the Σ3 (111)[1-10] symmetric tilt grain boundary in rock-salt TiN
functional: r2SCAN + Landauer transport
remark: this method missed its lab check on pure metals' clean boundaries
specific resistance: 0.534 fΩ m²
mean electron reflection probability: 41.3 %
Landauer conductance per area: 0.7745 ×10¹⁵ S/m²

(10-12)[1-210] STGB in hcp Ru
functional: r2SCAN + Landauer transport
remark: this method missed its lab check; may not be converged
specific resistance: 0.544 fΩ m²
mean electron reflection probability: 48.6 %
Landauer conductance per area: 0.8950 ×10¹⁵ S/m²

(10-13)[1-210] STGB in hcp Re
functional: PBEsol + spin-orbit coupling + Landauer transport
remark: the same calculation in r2SCAN missed its lab check
specific resistance: 0.823 fΩ m²
mean electron reflection probability: 45.3 %
Landauer conductance per area: 0.5506 ×10¹⁵ S/m²

the Si-terminated fluorite CoSi2(111) / 3.3 Cl atoms per nm² / Si-terminated fluorite CoSi2(111) junction, listed from the bottom up, close-packed rows parallel, the two leads aligned
functional: r2SCAN + Landauer transport
remark: this method missed its lab check on sharp joins of pure metals; an idealized interface; a lower structure may exist
specific resistance: 1.22 fΩ m²
mean electron reflection probability: 50.3 %
Landauer conductance per area: 0.4111 ×10¹⁵ S/m²

asymmetric 48.9° grain boundary (1 -4 0)/(-10 -2 7) (Σ51) in L12 Al3Li
functional: PBEsol + Landauer transport
remark: the same calculation in r2SCAN missed its lab check on pure metals' clean boundaries; a form of nearly equal energy has another resistance
specific resistance: 0.851 fΩ m²
mean electron reflection probability (incident from the (1 -4 0) grain): 44.3 %
mean electron reflection probability (incident from the (-10 -2 7) grain): 44.8 %
Landauer conductance per area: 0.5236 ×10¹⁵ S/m²

(31-42) twin GB in MoP (WC prototype)
functional: LAK + Landauer transport
remark: the same calculation in r2SCAN missed its lab check on pure metals' clean boundaries
specific resistance: 2.26 fΩ m²
mean electron reflection probability: 58.6 %
Landauer conductance per area: 0.2596 ×10¹⁵ S/m²

fcc Ir(111) / δ-Ni2Si(010) junction, stack given from the bottom upwards, 11:2 matched surface cells, coherency strain up to 2%, azimuthal misorientation 1° between successive crystals' close-packed rows
functional: LAK + Landauer transport
remark: the same calculation in r2SCAN missed its lab check on sharp joins of pure metals; an idealized interface; may not be converged
specific resistance: 1.21 fΩ m²
mean electron reflection probability (incident from the lower Ir): 76.3 %
mean electron reflection probability (incident from the upper Ni2Si): 31.3 %
Landauer conductance per area: 0.4442 ×10¹⁵ S/m²

the bcc Mo(110) / CsCl-type RuAl(110) junction, listed from the bottom up, matched at 11:6 surface cells, strained by up to 0.6%, each crystal's close-packed rows turned from the last one's by 9°
functional: PBEsol + Landauer transport
remark: the same calculation in r2SCAN missed its lab check on sharp joins of pure metals; an idealized interface
specific resistance: 1.15 fΩ m²
mean electron reflection probability (incident from the lower Mo): 56.9 %
mean electron reflection probability (incident from the upper RuAl): 61.9 %
Landauer conductance per area: 0.5175 ×10¹⁵ S/m²